Calculated properties

Crystal  Space group  Method  Remark  E_form [eV/atom]  lab value
TiSiC2  P3m1, trigonal  MACE-MPA-0 (machine-learned potential)  -  -0.11  -
SnGeSi  P3m1  PBE  doubtful: it includes the strain energy of another functional's geometry  0.13  -
SnCd3S4  Pm-3m, cubic  r²SCAN  -  -0.62  -
CsK2Cr2F9  P-62c  PBE+U  -  -3.08  -
ordered In0.75Ga0.25  Cmmm, orthorhombic  SCAN  doubtful: it includes the strain energy of another functional's geometry  0.07  -
CrNbWN3  R32, rhombohedral  LDA  doubtful  -0.97  -
In3LaB4O12  R32, rhombohedral  SevenNet-l3i5 (machine-learned potential)  -  -2.30  -
Sn2Mn3Mo3  Pm, monoclinic  LDA  -  0.16  -
MnCuSb  I-4m2, tetragonal  MACE-MPA-0 (machine-learned potential)  -  0.05  -
ordered Mg0.75Zn0.25O  R-3m, rhombohedral  PBEsol  doubtful: it includes the strain energy of another functional's geometry  -2.43  -
Al2LuLaO6  I-42m, tetragonal  MACE-MPA-0 (machine-learned potential)  -  -3.43  -
BiVLaO6  P-31c, trigonal  PBE+U  -  -2.46  -
CdS  P-6m2  MACE-MPA-0 (machine-learned potential)  doubtful: it includes the strain energy of another functional's geometry  -0.36  CdS (P63mc): formation enthalpy = -144 kJ/mol (298 K)
PtSnTe4  P2/m, monoclinic  LDA  doubtful: it includes the strain energy of another functional's geometry  -0.26  -
Al2BiLa3O9  P4/mmm, tetragonal  vdW-DF  doubtful: it includes the strain energy of another functional's geometry  -2.72  -
In4Au  I4/mmm, tetragonal  PBEsol  -  -0.06  -
B31 NiSi  -  LAK  doubtful: it includes the strain energy of another functional's geometry  -0.32  formation enthalpy = -89.6 kJ/mol, or -0.464 eV/atom (298 K)
In2Al3Sb5  R3m  revTPSS  doubtful: it includes the strain energy of another functional's geometry  -0.05  -
Hf3SiO8  I-42m  PBE  doubtful: it includes the strain energy of another functional's geometry  -3.35  -
ordered HfS1.5Se0.5  P3m1, trigonal  rev-vdW-DF2  -  -1.63  -
Sc2BN3  P-3m1, trigonal  PBEsol  -  -0.94  -
Pd4ZrTe5Se5  P3m1, trigonal  r2SCAN+rVV10  -  -0.46  -
fluorite TiO2  -  SevenNet-l3i5 (machine-learned potential)  -  -2.76  TiO2 (phase not stated): formation enthalpy = -224.6 kcal/mol
MgZnO2  Cm  PBE  -  -2.05  -
ordered Sn0.1Si0.9  I-4m2, tetragonal  PET-OMAD-S (machine-learned potential)  -  0.05  -
ordered Cd0.5Zn0.5SnO3  R3, rhombohedral  PBEsol  -  -1.56  -
ordered Hf1.5Zr1.5C2  P3m1, trigonal  LDA  doubtful: it includes the strain energy of another functional's geometry  -0.79  -
PtNi3  P-6m2, hexagonal  SCAN  doubtful: it includes the strain energy of another functional's geometry  0.01  -
PtPdTe4O10  P-1, triclinic  rVV10  -  -0.91  -
InFeO3  R-3c  RPBE  doubtful: it includes the strain energy of another functional's geometry  -1.06  -
HfMgO3  C2/m, monoclinic  PBEsol  -  -3.24  -
ordered Ga0.5Al0.5P  P-4m2, tetragonal  r2SCAN+D3(BJ)  -  -0.62  -